- HfSSe (Cm), two-dimensional crystal, 2 ML: PBE0@PBE theoretical lowest direct bandgap 2.520 eV
- gamma-SnF$_{2}$: DFT-HSE06 theoretical lowest direct bandgap 4.793 eV